First-principles data

Calculations on the gas-phase ligand exchange Ru(C2H5)Cp(CO)2 + AlH3 → RuH(C2H5)(CO)2 + AlH2Cp with ωB97M-V//ωB97X-D3(BJ) yield an Eckart tunneling coefficient of the highest-lying transition state at 100 °C of 1, an Eckart tunneling coefficient of the highest-lying transition state at 200 °C of 1, an Eckart tunneling coefficient of the highest-lying transition state at 300 °C of 1 and an Eckart tunneling coefficient of the highest-lying transition state at 400 °C of 1. Calculations on Ga-doped SiGe (F-43m, 3.7×10²⁰ cm⁻³, 1.56% of Ge sites substituted) (ordered alloy phase, periodic dopants in the neutral charge state, undoped r2SCAN lattice vectors, spin-orbit effects omitted) with LAK on r2SCAN geometries (remark: not checked against measurements) yield a rigid-band Fermi energy measured downward from the valence band edge of the dopant-free host at matched hole density of 0.187 eV and an electronic density of states at EF from the undoped band structure, held rigid with the same number of valence band holes of 3.1e+21 per eV per cm³. Calculations on the reaction O-H* + HfCp(NMe2)3 → O-Hf(C5H5)(NMe2)2* + HNMe2 (HfCp(NMe2)3 = (cyclopentadienyl)tris(dimethylamido)hafnium) at a full inhibitor layer of pivalic acid (bound by tBuCOOH + OH* → C5H9O2* + H2O; 2.8 per nm²), less one molecule per cell, on amorphous SiO2 surface with an OH density of 4.1 nm⁻² (1.45 nm² surface unit cell) with HSE06-D3(BJ)//r2SCAN+rVV10 (remark: not checked against measurements; one patch of a glass that a learned potential made; the separated products may be too high; the slab has a lower form) yield an overall reaction energy, separated reactants to separated products of -0.80 eV. Calculations on gaseous Sn(NH2)3(NMe2) with PBE0-D3(BJ) yield a total dipole moment of 0.64 D, a HOMO energy level of -5.96 eV, a calculated ΔE_HOMO-LUMO of 5.20 eV, a zero-point vibrational energy of 414.6 kJ/mol, a S°(298 K) of 453 J/(mol K) and a harmonic frequency of the strongest IR band of 526 1/cm. With r2SCAN ΔSCF on r2SCAN+rVV10 geometries, we obtain for a Hf atom (in C8H25HfN4; bonded to 4 N, and to O of the surface) of reacted Hf(NMe2)4 (turned into C8H25HfN4 (with H from the slab, on O)) on 4H-SiC(0001), with one OH on each top Si atom (coverage 1.02 per nm²) (remark: not checked against measurements; an idealized termination; other products may be lower; less sure for a transition metal in a compound) a XPS chemical shift of Hf 4f7/2 with respect to Hf bonded to 4 N in TDMAHf vapor of 0.63 eV, an initial-state part of the Hf 4f7/2 shift (relative to Hf bonded to 4 N in gaseous Hf(NMe2)4) of 1.66 eV and a final-state (screening) part of the Hf 4f7/2 shift (relative to Hf bonded to 4 N in gaseous Hf(NMe2)4) of -1.03 eV. With r2SCAN+rVV10, we obtain for initially unpassivated aluminum (100) surface with oxygen adsorbed to an areal density of 25.1 atoms/nm² (surface unit cell of 1.27 nm²) (remark: a rebuilt layer, which a real surface needn't reach) an average Bader effective charge of introduced O bonded to 3 Al, at least one at a height exceeding 0.6 Å above that O of -1.78 e and an average d(O–Al) (added O bound to 3 Al, one or more of which sit over 0.6 Å above it) of 1.797 Å. With ωB97M-V//ωB97X-D3(BJ), we obtain for the gas-phase dissociative ionization e⁻ + Fe(CO)3(OH2) → Fe(CO)2(OH2)⁺ + CO + 2 e⁻ (remark: not checked against measurements) a thermochemical threshold at 0 K of 7.05 eV. Calculations on Ta in place of one Ir atom 0.8 Å below the Si-terminated IrSi(011) surface (axes b < a < c) with BEEF-vdW on rescaled rev-vdW-DF2 geometries (remark: the same calculation in rev-vdW-DF2 missed its lab check on pure metals) yield a substitution energy of Ta for Ir relative to bulk Ta and bulk Ir of 1.16 eV and an E_seg (vs. equivalent site 3.5 Å deep, negative when this site is preferred) of 0.33 eV. With rev-vdW-DF2, we obtain for Ti(CH3CH(CH3)O)3N adsorbed on N/Ti-terminated TiN(100) (remark: this method missed its lab check) a formation energy w.r.t. Ti(s) + CH4(g) + H2O(g) + NH3(g) + H2(g) of 0.27 eV. With optB88-vdW//rev-vdW-DF2, we obtain for WH2(cyclo[CCHCHCHCH])Cp adsorbed on W(110) (remark: the same calculation in rev-vdW-DF2 missed its lab check) a formation energy, ΔE_form, using solid W, CH4 gas and H2 gas as references of 7.22 eV. With ωB97M-V/SMD//B3LYP-D4, we obtain for the oxidation of the Si–H bond in the SiGe cluster model SiH(GeH3)2–H by H2O2 in aqueous solution (microsolvated by 3 additional H2O, c(etchant) = 1 mol/L, oxidation in multiple steps) (remark: this method missed its lab check; in ωB97M-V/SMD it lies below a neighboring minimum, so is no barrier from that side) a free energy of TS1 with respect to the isolated reactants at 25 °C (Si–O formation with 2 H transfers) of 101.9 kJ/mol. Calculations on an O vacancy near the interface of amorphous Al2O3 on amorphous InGaZn4O7 (3.8 Å into the amorphous InGaZn4O7 from interface 2, at a site bonded to 1 Ga + 1 In + 1 Zn) with HSE (remark: one site in one model; a metastable level; this method missed its lab check; includes rebonding) yield an E − EV of amorphous InGaZn4O7 for the vertical +1 → 0 transition of 2.63 eV, an ionic relaxation energy in charge state 0 after a vertical transition from charge state +1 of 1.23 eV, an E − EV of amorphous InGaZn4O7 for the vertical 0 → +1 transition of 0.16 eV, an ionic relaxation energy in charge state +1 after a vertical transition from charge state 0 of 1.24 eV and a ΔQ between the relaxed geometries of charge states +1 and 0 of 15.1 amu^½ Å. Calculations on the aqueous cleavage of the Si-O bond of Si(CH2SiH3)(OH)2-OSiH3 (a cluster model of a low-k film or a silane's monolayer) by F⁻ (plus 3 explicit H2O, etchant conc. 1 M, proceeding associatively) with ωB97M-V/C-PCM//B3LYP-D4 (remark: this method missed its lab check; the change with temperature is unreliable) yield a base-10 logarithm of the per-bond Eyring rate in s⁻¹ at 80 °C and an etchant concentration of 1 mol L⁻¹ of 1.8. Calculations on N on the O site paired with Al on the Ga site in InGaZnO4 [P2/m] (Ga and Zn ordered in rows, charge +2, C1 but nearly Cs symmetry, local vibrational mode: the 2nd highest of 4 found about its light atoms) with r²SCAN (remark: the defect has a further local mode, which wasn't calculated) yield a fractional contribution of the defect's aluminum atom to the kinetic energy of the mode of 0.37, a fraction of the mode's kinetic energy on an O atom 1.76 Å from the defect's Al (larger fraction of 2 such atoms) of 0.29 and a proportion of the vibrational mode's kinetic energy carried by an O neighbour 1.76 Å away from the Al of the defect (lesser share of 2 such neighbours) of 0.27. Calculations on the reactant complex of the gas-phase reaction Zr(N(CH3)2)4 + HOSiH2OSiH2OH → Zr(OSiH2OSiH2OH)(N(CH3)2)3 + HN(CH3)2 (singlet; second reactant: a molecular model of a pair of neighbouring silanols; surface modeled: silica) with ωB97X-D3(BJ) yield an entropy relative to the separated reactants at 298 K and 1 bar of -259.8 J/(mol K), a zirconium–oxygen interatomic distance (shorter additional reactant–reactant bond) of 2.42 Å, a Zr–O Mayer bond order (shorter extra bond linking the reactants) of 0.35, a Zr···O separation in the longer of the additional bonds joining the reactants of 2.43 Å, a Zr-O Mayer bond index for the longer of the additional bonds between the reactant fragments of 0.21 and a nitrogen–silicon interatomic distance for the additional bond joining the reactants of 1.95 Å. With ωB97M-V//ωB97X-D3(BJ), we obtain for the gas-phase dissociation Ni(acac)⁺ → Ni + acac⁺ (rearranged) (acac: acetylacetonato) (remark: not checked against measurements) a ΔE_diss(0 K) of 5.08 eV. Calculations on C on the O site paired with Al on the In site in bixbyite In2O3 (charge +2, on the In site with 6 O at 2.13 to 2.23 Å, atom: Al with 3 O at 1.77 to 1.78 Å, 1 C at 1.91 Å and 2 In at 2.85 to 2.87 Å, part of the defect) with HSE06 ΔSCF on r2SCAN geometries (remark: such values missed their lab check, which had only other elements) yield an Al 2p XPS chemical shift vs. Al on the In site (q = 0) of -0.02 eV. With harmonic transition-state theory on optB88-vdW//rev-vdW-DF2, we obtain for cyclo[CH2CH2CH2CH2CH2CH2]* → cyclo[CH2CH2CH2CH2CH2CH]* + H* on Ir(211) (remark: the same calculation in rev-vdW-DF2 missed its lab check on barriers) a log10(k1/s⁻¹), forward step, T = 200 °C of 9.3, a log10(k1/s⁻¹), forward step, T = 300 °C of 9.9, a log10(k1/s⁻¹), forward step, T = 400 °C of 10.3, a base-10 logarithm of the per-site reverse rate constant in s⁻¹ at 300 °C and unit coverages of 5.1 and a log10 of the reactive sticking coefficient at 300 °C of 0.0. With r²SCAN, we obtain for interstitial H in amorphous In-Ga-Zn oxide (In:Ga:Zn = 2:3:1) (charge -1, as a hydroxyl whose O is bonded to Ga at 1.85 Å, Zn at 2.11 Å, with the next O 2.02 Å from H) (remark: a learned potential made the glass; this method's wavenumbers just missed their lab check) a harmonic O–H stretch wavenumber of 3463 1/cm, an O-H bond length of 0.980 Å and a Bader charge of the hydrogen atom of 0.60 e. With LAK on r2SCAN geometries, we obtain for an O atom (bonded to 1 In and 3 Zn; 3.26 Å from the defect) at an O vacancy (charge 0; the missing O was bonded to 1 In, 1 Ga and 1 Zn; nearest metals Ga at 1.4 Å, In at 1.8 Å, Zn at 2.5 Å, In at 3.5 Å and In at 3.5 Å) in a-InGaZnO (In:Ga:Zn = 1:1:4) (remark: such values missed their lab check; a learned potential made the glass; the sign means little, as η is near 1) a NQCC C_Q for ¹⁷O of -1.45 MHz. Calculations on an interstitial O2 molecule in amorphous In-Ga-Zn oxide (In:Ga:Zn = 10:1:1) (charge 0, as a triplet O2 molecule, with O bonded to In at 2.54 Å, and O bonded to Zn at 2.39 Å) with r²SCAN (remark: a learned potential made the glass) yield an interatomic distance in the O–O bond of 1.219 Å, a highest harmonic LVM wavenumber of the defect in a rigid host of 1451 1/cm and an average Bader effective charge of the O in question of -0.11 e. Calculations on an isolated slab with 5 metal-atom layers built from bulk non-polar Pbcn Hf0.5Zr0.5O2 in the (111) orientation (indexed using lattice parameters 4.9, 5.7 and 5.2 Å, alternating planes of hafnium and zirconium, uptake of 2 H2O per 48 Å² cell on each face) with r2SCAN+rVV10 (remark: not checked against measurements; sensitive to the arrangement of H) yield a percent change in the distance between cation planes 1 and 2 with respect to the bulk (counting from the side with the higher vacuum level) of 0.6 %, a percent change in the distance between cation planes 2 and 3 with respect to the bulk (counting from the side with the higher vacuum level) of 0.2 %, a percent change in the distance between cation planes 3 and 4 with respect to the bulk (counting from the side with the higher vacuum level) of 0.2 % and a percent change in the distance between cation planes 4 and 5 with respect to the bulk (counting from the side with the higher vacuum level) of 0.6 %. Calculations on P on the O site in sinoite (Si2ON2) with HSE (remark: the host's gap may be too narrow; not checked against measurements) yield a charge-state transition level (1+/0) referenced to the VBM of 1.20 eV, a charge-state transition level (1+/0) under the CBM of 5.40 eV, a charge-state transition level (0/1-) referenced to the VBM of 2.96 eV and a charge-state transition level (0/1-) under the CBM of 3.63 eV. Calculations on electron-impact dissociative attachment of OsH3 gas forming OsH2 and H⁻ with B2GP-PLYP-D3(BJ)//ωB97X-D3(BJ) (remark: not checked against measurements) yield a thermochemical threshold at 0 K of 2.42 eV.